DFT results

ordered Sr₁.₅Ca₀.₅SnO₄ (Pm); MACE-MPA-0 (machine-learned potential); K_0: 104 GPa
ordered AlSb₀.₆As₀.₄ (Cm); HSEsol; calculated band-gap energy: 1.61 eV